| crystal | system | theory | mean Bader net atomic charge on hafnium [e] | mean Bader net atomic charge on oxygen [e] |
|---|---|---|---|---|
| antipolar orthorhombic (Pbca) HfO2 | stress-free | r2SCAN+rVV10 | 2.73 | -1.37 |